First-principles data

CoNi$_{4}$Si$_{10}$ (cobalt nickel silicide) (space group I4/mmm) by DFT-LDA (remark: doubtful: it includes the strain energy of another functional's geometry) -> energy of formation -0.49 eV/atom
In$_{3}$AlO$_{6}$ (indium aluminum oxide) (space group Cm) by GGA-PBE (remark: doubtful: it includes the strain energy of another functional's geometry) -> energy of formation -1.73 eV/atom